Simulation summary

When As substituting for Se in Mg2ZnSSe2 (Cmc21) (1 in 16) is calculated with r2SCAN+rVV10, the net spin moment of the cell is 1 μB and the largest spin moment on one atom is 0.369 μB.
When Al-site Ir in cubic aluminum monophosphide (sublattice concentration 1/27) is calculated with MS1 (remark: doubtful), the net spin moment of the cell is 0.247 μB and the largest spin moment on one atom is 0.091 μB.